First-principles data

Compound, System, measured, Theory, Result
chalcopyrite silver aluminum telluride, "(102) facet, Te termination above Ag2Al2Te2, from the bulk band edges", -, hybrid DFT (HSE06), E_vac − E_CBM 3.55 eV
2H-zinc selenide, -, density = 5.266 g/cm³ (wurtzite); ZnSe (F-43m): cohesive energy = 2.58 eV per atom (heats of formation), DFT (r2SCAN), convex hull distance ΔE_hull 0.0 meV/atom; cohesive energy of the solid 2.85 eV atom⁻¹; density 5.27 g/cm³